First-principles data

compound  space group  functional  remark  heat of formation [eV per atom]  expt.
HfTiSi2  P2_1/m  r²SCAN  doubtful: it includes the strain energy of another functional's geometry  -0.81  -
RuIr2NiAl4  Pmmm  PBEsol  -  -0.83  -
α-caesium perrhenate  -  SCAN  doubtful: it includes the strain energy of another functional's geometry  -1.98  CsReO4 (Pnma): formation enthalpy -1076 kJ/mol, or -1.859 eV/atom (298 K)
Ga3AsSb2  Cmc2_1  r²SCAN  -  -0.28  -
barium zinc oxysulfide (BaZnOS)  Cmcm  optB88-vdW  -  -2.13  -
Cd2Al4S7O  R3m  SCAN  doubtful: it includes the strain energy of another functional's geometry  -1.27  -
MoGeSi  Pmn21  r²SCAN  doubtful: it includes the strain energy of another functional's geometry  -0.28  -
Al3GaTe2SeS  P3m1  PET-OMAD-S+D3(BJ) (machine-learned potential)  -  -0.44  -